{"formula": "C5SnN8", "sg": "I-4", "xc": "PET-OMat-S (machine-learned potential)", "E_f [eV per atom]": 0.56}
{"formula": "BiSbSe2Te", "sg": "R3m", "xc": "vdW-DF-cx", "remark": "doubtful: it includes the strain energy of another functional's geometry", "E_f [eV per atom]": -0.24}
{"formula": "MnZn2S3", "sg": "I-4m2", "xc": "MACE-MPA-0 (machine-learned potential)", "E_f [eV per atom]": -0.74}
{"formula": "W3ReSSe7", "sg": "P3m1", "xc": "DFT (LDA)", "remark": "doubtful: it includes the strain energy of another functional's geometry", "E_f [eV per atom]": -0.49}
{"formula": "Ba2HfZrO6", "sg": "P4/mmm", "xc": "DFT-PBE", "remark": "doubtful: it includes the strain energy of another functional's geometry", "E_f [eV per atom]": -3.35}
{"formula": "SrLaAlO4 (lanthanum strontium aluminate)", "sg": "I4mm", "xc": "SevenNet-l3i5 (machine-learned potential)", "E_f [eV per atom]": -3.16}
{"formula": "LiSbO2", "sg": "C2/c", "xc": "DFT-PBEsol", "E_f [eV per atom]": -1.33}
{"formula": "WSO6", "sg": "P4/mmm", "xc": "DFT-PBE", "E_f [eV per atom]": -0.84}